First-principles data

| Formula | Space group | System | Method | Remark | ΔE_f [eV] |
|---|---|---|---|---|---|
| MgPt6Al | P4/mmm, No. 123 | neutral Mg-on-Pt antisite (Mg(Pt)) (next to 4 Al and 8 Pt), vs. pure elements, 32 atoms/cell | DFT-HSE06 | doubtful: it includes the strain energy of another functional's geometry | -1.08 |
| tungsten(VI) oxide (WO3) | P-42_1m, No. 113 | neutral interstitial Cu (Cu(i)), tungsten-rich, 32 atoms/cell | DFT-PBEsol | - | 1.45 |
| double perovskite cesium sodium bismuth chloride | - | neutral Cl vacancy (V(Cl)), vs. pure elements, 30 atoms/cell | DFT-HSE06 | doubtful: it includes the strain energy of another functional's geometry | 2.88 |
| ordered Cd0.375Zn0.625S0.625Se0.375 | Cm, No. 8 | neutral Cd-on-Zn antisite (Cd(Zn)) (site 3 of 5), vs. pure elements, 32 atoms/cell | DFT-HSE06 | doubtful: it includes the strain energy of another functional's geometry | 0.44 |